| formula | symmetry | case | method | remark | result |
|---|---|---|---|---|---|
| Si(100)-(2×1):F with one F per dimer Si atom | - | one impact of a neutral 5 eV F atom, straight down the normal, aimed 1.31 Å off the Si atom sitting 2.5 Å below the top and 0.63 Å off the Si atom sitting 3.9 Å below the top, slab at 0 K, depth measured downward from the host's highest atom, negative above | r2SCAN molecular dynamics | one trajectory, not a mean | ΔE_pot(t = 50.8 fs) -2.26 eV; ΔE_pot(t = 58.3 fs) -1.73 eV; ΔE_pot(t = 68.8 fs) -0.01 eV; ΔE_pot(t = 87.8 fs) 1.15 eV; ΔE_pot(t = 175.2 fs) 0.18 eV; ΔE_pot(t = 259.2 fs) 0.67 eV |
| (Li, Nb)-codoped w-GaN with Li on 4.17% and Nb on 4.17% of cation sites | - | unstressed, one Ga44Li2Nb2N48 SQS, +P to −P along the lowest unconstrained path located, 48 f.u. switched | HSE06 on r2SCAN+rVV10 geometries | not checked against measurements | energy barrier to polarisation reversal, ΔEb 102.5 meV per formula unit |
| Ga dangling bond with three N back-bonds and added SH near the SiO2 interface on the polar faces of Al0.25Ga0.75N | - | 0.6 Å inside Al0.25Ga0.75N from interface 1, where its (0001) metal face meets SiO2 | HISS | one site in one model; a lower structure may be missing; the passivant also bonds to other atoms; the passivant doesn't stay bonded at the defect; the defect moves or rebonds away from this site; its depth differs with its charge; the same calculation in HSE06 missed its lab check | Et − Ev (+2/+1), Al0.25Ga0.75N 1.49 eV |
| SiTi | Pnma, orthorhombic | site-exchange disorder, S = 0.75, where S = 1 is full order and S = 0 a random alloy, magnetic moments started ferromagnetic | PBEsol | the lattice partly rebuilt itself on relaxing; a cell changed shape, which a film might not allow; relaxed without spin | approximate Ti share of the projected DOS at the Fermi level 93 %; approximate Si share of the projected DOS at the Fermi level 7 % |
| amorphous W50Si20N30 with one added Ag atom | - | seeded in the largest open-volume sites and relaxed, site-averaged | r2SCAN | this method missed its lab check; a learned potential made the glass; the glass settled further at some sites; other atoms move most in some hops; some hops don't start from their lowest state; single hops understate the barrier to diffusion | single-hop diffusion barrier, easiest hop 1.77 eV; saddle-point energy of the lowest-barrier hop relative to bulk Ag 3.53 eV |
| NbSi2 | P6222 | interstitial Mn | RPBE on r2SCAN geometries | not checked against measurements | solution energy of Mn relative to bulk Mn 1.84 eV |
| an extra Ni atom in hydrogenated amorphous carbon (a-C:H) with 36% H | - | Fermi level at mid-gap | PBEsol on r2SCAN geometries | not checked against measurements; the glass is a bond-switching model | ground-state charge state 0.00 e |
| GaN | - | Sn-Fe pair (Sn_{Ga}–Fe_{Ga}), charge 0, spin 2, about Cs symmetry, nucleus: Ga with 4 N at 1.92 to 1.96 Å, 3.26 Å from the atom with the most spin, mean of 2 alike | HSE06 | the isotropic part lacks core polarization | gallium-69 hyperfine parameter along the principal axis of weakest coupling 3.46 MHz; intermediate-magnitude principal value of the ⁶⁹Ga hyperfine tensor 4.23 MHz; principal value of A(⁶⁹Ga) with the greatest magnitude 5.67 MHz |
| formation of SiH3* and H* from SiH4* on the Co/Si-terminated CoSi(100) slab with CO preadsorbed at a surface density of 3.4 nm⁻² | - | A = 1.17 nm² | r2SCAN+rVV10//rev-vdW-DF2 | not checked against measurements; it may split as it lands; the slab's lower magnetic state isn't used | surface reaction energy ΔE, each adsorbate in its own cell -0.31 eV |
| θ-CuAl2(101), Al/Cu-terminated, covered by an atomic Si adlayer | - | A = 1.41 nm² | RPBE//rev-vdW-DF2 | not checked against measurements; lies above a mixture of thinner and denser layers in rev-vdW-DF2 | adsorbate formation energy averaged over the layer, 10.7 nm⁻², with chemical potentials set by SiH4(g) and H2(g) 0.15 eV |
| B2Hf | P6/mmm, hexagonal | Si at the B position (Si_{B}), chemical potentials bounded by the elemental phases or spontaneous vacancy formation, competing compounds not considered | optB86b-vdW on r2SCAN geometries | not checked against measurements; may not be converged with the cell's size | solution energy of Si under Hf-rich conditions, relative to bulk Si 1.18 eV; solution energy of Si under B-rich conditions, relative to bulk Si 2.74 eV |
| Al(CH3)2Cl(ads) on Al3Ti(110) (Al-term., 3.6 N(CH3)2/nm² preadsorbed) | - | A = 1.4 nm² | rev-vdW-DF2 | this method missed its lab check on clean surfaces; an adsorbed state may be short-lived | Ead (negative = bound) -0.54 eV |
| In3AlAs4 | P-43m | Au on In's site, an ordered alloy | r2SCAN+rVV10 | - | dNN(Au–As) at q = 0 2.53 Å; off-centre displacement of the Au atom at charge 0 0.01 Å; dNN(Au–As) at q = -1 2.54 Å; off-centre displacement of the Au atom at charge -1 0.00 Å; dNN(Au–As) at q = -2 2.51 Å; off-centre displacement of the Au atom at charge -2 0.05 Å |
| IrSi | Pnma, orthorhombic | MnP-type cell with c > a > b, [010] shear loading on (101), otherwise stress-free | PBEsol | the same calculation in r2SCAN missed its lab check; in r2SCAN an instability sets in before the peak | theoretical shear strength at the first true-stress peak 11.9 GPa |
| O vacancy with added 2 H near the interface of SiO2 on Si(001) (model 2) | - | 0.8 Å deep in Si, measured from interface 1 | HSE06 | one site in one model; shallow levels aren't counted | equilibrium charge state for any Fermi level position in the Si gap 0.00 e |
| pristine RuAl(110) | - | ordered monolayer of the sulfonic acid C18H38O3S (R-SO3H → RSO3* + ½ H2, R = octadecyl), packing density 3.19 molecules/nm², 2 per supercell | r2SCAN+rVV10 on rev-vdW-DF2 geometries | this kind of calculation missed its lab check; r2SCAN+rVV10's magnetism here may be an artefact; such changes were mostly too negative | work function difference (coated minus uncoated) -0.97 eV |
| low-density non-crystalline InGaZnO4 (mass density 5.53 g/cm³) | - | In atom (neighbours O at 2.08, 2.13, 2.14, 2.41 and 2.58 Å; nearest metal Ga at 3.10 Å; 1.93 Å from the defect) with the most spin in its sphere at an O vacancy with one H 3.2 Å away (charge 0; as H on metal; the missing O was bonded to 3 In and 1 Ga; the metals nearest to the vacant site are In at 1.9 Å, Zn at 2.1 Å, In at 2.3 Å, Ga at 3.0 Å and Ga at 3.5 Å) | r2SCAN | a learned potential made the glass; this form is never the stable one in HSE06 | l = 0 component of the spin population in the atom's PAW augmentation sphere 0.122 electrons; l = 1 projected spin population in the atom's PAW augmentation sphere 0.063 electrons; d-projected spin population within the atomic PAW sphere 0.003 electrons |
| HfH(NH2)* → HfH* + NH2* on Hf/N-terminated HfN(100) | - | - | harmonic transition-state theory on RPBE//rev-vdW-DF2 | - | log₁₀ of the forward rate constant kf (s⁻¹) at 200 °C -1.9; log₁₀ of the forward rate constant kf (s⁻¹) at 300 °C 0.7; log₁₀ of the forward rate constant kf (s⁻¹) at 400 °C 2.5; lg(k_rev/s⁻¹) at 300 °C, site-normalised, unit coverages 12.4 |
| β-Si3N4(0001) with 6.0 NH2 and 6.0 NH per nm² | - | reaction N-H* + Si(OMe)4 → N-Si(OMe)3* + MeOH (first ligand exchange), 1.50 nm² cell | r2SCAN+rVV10 | charges from the smooth valence density | Bader atomic charge on the reacting N centre at the saddle point -1.91 e; Bader atomic charge on the reacting H centre at the saddle point 0.56 e; Bader atomic charge on the reacting Si centre at the saddle point 3.18 e; Bader atomic charge on the reacting O centre at the saddle point -1.26 e |
| the reactant complex of the gas-phase reaction MoH2Cp2 + SiF(OH)(OSiH3)2 → MoH(OSiF(OSiH3)2)Cp2 + H2 | - | singlet; second reactant: a molecular model of a silanol beside a fluoride; surface modeled: silica | ωB97M-V//ωB97X-D3(BJ) | not checked against measurements | relative enthalpy ΔH at 298 K (isolated reactants taken as zero) -49.4 kJ/mol |
| Co(Me-amd)2 adsorbed on Si-terminated CoSi2(111) precovered with 2.7 N(CH3)2 per nm² | - | 1.49 nm² cell, Me-amd: N,N'-dimethylacetamidinate | rev-vdW-DF2 | this method missed its lab check on clean surfaces; an adsorbed state may be short-lived | Ead (negative = bound) -3.06 eV; adsorption energy relative to that on the clean surface (positive = destabilized) 1.04 eV |
| gaseous Sn(hmds)(OH) | - | name: (bis(trimethylsilyl)amido)(hydroxo)tin | ωB97M-V//ωB97X-D3(BJ) | not checked against measurements | vertical IE 8.52 eV; IP_ad 7.80 eV; E(neutral) − E(anion) with both at the neutral equilibrium geometry 0.43 eV; adiabatic electron affinity 0.88 eV; vertical detachment energy (VDE) of the anion 1.31 eV |
| WCl6(g) + 6 Zn(C2H5)2(g) → W(s) + 6 Zn(C2H5)Cl(g) + 6 C2H4(g) + 3 H2(g) | - | - | rev-vdW-DF2 | this method missed its lab check, putting depositions too far uphill | electronic contribution to the reaction energy 0.46 eV; ΔG_rxn (200 °C, each gas at 1 bar) -5.79 eV; ΔG_rxn (300 °C, each gas at 1 bar) -6.91 eV; ΔG_rxn (400 °C, each gas at 1 bar) -8.02 eV |
| LiF (bulk) | Fm-3m | etch reaction LiF(s) + CH3COOH(g) → Li(CH3COO)(g) + HF(g) | rev-vdW-DF2//r2SCAN+rVV10 | only r2SCAN+rVV10 has a lab check's verdict | overall reaction energy per atom removed 2.41 eV |
| the gas-phase protolysis SnCl3I + HI → SnCl2I2 + HCl | - | - | PBE0-D3(BJ)//ωB97X-D3(BJ) | the same calculation in ωB97M-V missed its lab check on activation energies | activation enthalpy ΔH‡ at 298 K for the singlet pathway from isolated reactants 53.7 kJ/mol |
| baddeleyite (O2Zr) | - | F-Cl pair (F_{i}–Cl_{O}), lowest formation energy configuration for each q | HSE06 | the supercell may bias an open shell's anisotropy; not checked against measurements | CTL (0/-1) referenced to the valence band edge, cell volume changed hydrostatically by -1.5% 5.053 eV; CTL (0/-1) referenced to the valence band edge, cell volume changed hydrostatically by +1.5% 4.983 eV; Fermi level above EV at which the stable charge state changes between 0 and -1, with -2% biaxial strain in the (001) plane 5.131 eV; Fermi level above EV at which the stable charge state changes between 0 and -1, with +2% biaxial strain in the (001) plane 4.932 eV; CTL (0/-1) referenced to the valence band edge at -1% strain, uniaxial loading along [100] 5.057 eV; CTL (0/-1) referenced to the valence band edge at +1% strain, uniaxial loading along [100] 4.964 eV |
| amorphous SiO2 with 1.4 free OH per nm² | - | etch step (*O)SiF3 + HF(g) + NH3(g) → *OH + NH3(g) + SiF4(g) (HF breaking the last Si-O back bond, with NH3 as the proton's relay; once the site has reacted with 2 HF), at the Si that starts bonded to F at 1.56, F at 1.57, F at 1.58 and O at 1.59 Å, whose 1.59 Å bond breaks, 1.45 nm² cell | r2SCAN+rVV10 | one patch of a glass that a learned potential made; one site of one small amorphous model; the saddle covers only a later part of the step; the surface is metastable, as it has a lower form; so low a frequency is only rough | lower-bound value of the transition structure's imaginary frequency 38 cm⁻¹ |
| freestanding HfO2 membrane with (001) faces and 6 cation layers, derived from the polar oIII polymorph (Pca2_1) | - | polar c axis, 1×2 supercell, 3 F⁻ adsorbed on the positive surface and as many O replaced by F on the negative surface per 52 Å² cell | one-shot HSE06 on r2SCAN+rVV10 orbitals and geometries | not checked against measurements; it may have no barrier to the lower form; only metastable; the k-mesh can miss a band edge | electron affinity of the negative polar surface 2.66 eV |
| TiSi2O6 glass | - | reaction Si-O + NH3 → Si-NH2 + H-O of one molecule with one Si-O bond, post-reaction structure for a 1.61 Å scissile bond chosen as representative, where the attacked silicon had 4 O ligands and the leaving oxygen bound 2 Si at 134° to the bond | r2SCAN+rVV10 | a learned potential made the glass; other bonds change too; the attacked bond doesn't fully break | separation between the Si under attack and the departing O 1.99 Å; distance of the molecule's nitrogen atom from the attacked silicon atom 1.81 Å; distance between the N of the molecule and the transferred H 2.63 Å; distance of the transferred hydrogen atom from the leaving oxygen atom 0.98 Å |
| α-AlF3(01-12) at its fivefold site | - | ligand transfer F* + SiCl3(CH3) → Cl* + SiFCl2(CH3), which hands Cl to a top Al atom (originally bonded to 5 F), 1.92 nm² cell | ωB97M-V//r2SCAN+rVV10 | r2SCAN+rVV10 missed its lab check on barriers | intrinsic barrier from the adsorbed state 0.29 eV; energy of the transition state relative to the isolated reactants -0.55 eV; reverse activation energy from the adsorbed products 0.28 eV |
| alpha-Ga2O3 | R-3c | Co on Ga's site | r2SCAN | - | cobalt Bader net charge at a total defect charge of +2 1.76 e; cobalt Bader net charge at a total defect charge of +1 1.69 e; cobalt Bader net charge at a total defect charge of 0 1.50 e; cobalt Bader net charge at a total defect charge of -1 1.36 e |
| dissociation of adsorbed CCHCHCHC to adsorbed CHCHCHC and C on the Ir(111) surface with atomic nitrogen preadsorbed at a coverage of 3.9 nm⁻² | - | A = 1.03 nm² | rev-vdW-DF2 | the barrier may be too high, as the path starts above the reactants' lowest state; the saddle has no imaginary mode on a rigid slab; the layer rearranges into a higher form than its reference, and a lower one may exist | d(C–C) at the saddle point for the bond being cleaved 2.66 Å; net Bader charge of the adsorbate at the transition state -0.70 e; zero-point vibrational energy correction to the forward reaction barrier -0.07 eV |